{"compound": "Br4KNa2Rb", "space_group": "P2/m, monoclinic", "method": "r2SCAN+SOC", "valence-band spin-splitting energy [meV]": 0.00, "k-linear spin-splitting coefficient of the valence band [eV Å]": 0.00, "spin-orbit-induced spin splitting in the conduction band [meV]": 0.00, "conduction-band spin-splitting coefficient α [eV Å]": 0.00}